When Na5HgF8 (I-4) is calculated with r2SCAN shifted to the HSE06 gap, the refractive index for 589 nm light polarised normal to the c axis is 1.12 and the index of refraction for c-polarized light (589 nm) is 1.11.

When BaCl₂Hg₂O₂ (P4/mbm, no. 127) is calculated with r2SCAN shifted to the HSE06 gap, the refractive index for 589 nm light polarised normal to the c axis is 2.10 and the index of refraction for c-polarized light (589 nm) is 2.00.

We ran r2SCAN+rVV10 shifted to the HSE06 gap on C₁₂H₈INO₂ (Fdd2, no. 43) and found that its refractive index along the a axis at 589 nm is 1.66, its refractive index along the b axis at 589 nm is 1.99 and its index of refraction for c-polarized light (589 nm) is 2.77.

We ran r2SCAN+U+rVV10 shifted to the HSE06 gap on Br₆RbSrV (P3̄1c, no. 163) and found that its refractive index for 589 nm light polarised normal to the c axis is 1.81 and its index of refraction for c-polarized light (589 nm) is 1.79.

When CaF₆In₂ (C2/c, no. 15) is calculated with r2SCAN shifted to the HSE06 gap, the refractive index along the a axis at 589 nm is 1.70, the refractive index along the b axis at 589 nm is 1.71 and the refractive index at 589 nm normal to the ab plane is 1.93.

We ran r2SCAN shifted to the HSE06 gap on Ba2CuGe2O7 (P-421m) and found that its refractive index for 589 nm light polarised normal to the c axis is 1.75 and its index of refraction for c-polarized light (589 nm) is 1.72.

We ran r2SCAN+U shifted to the HSE06 gap on LaFeIrO6 (P312) and found that its refractive index for 589 nm light polarised normal to the c axis is 2.55 and its index of refraction for c-polarized light (589 nm) is 3.33.

When Ba₅PtSe₄ (I4/mmm, no. 139) is calculated with r2SCAN+rVV10 shifted to the HSE06 gap, the refractive index for 589 nm light polarised normal to the c axis is 2.86 and the index of refraction for c-polarized light (589 nm) is 2.74.